Simulation summary

Crystal & Space group & Method & Volume [A^3/atom] \\
\hline
Sr2ZnSeO6 & P63/mmc & r2SCAN & 13.1 \\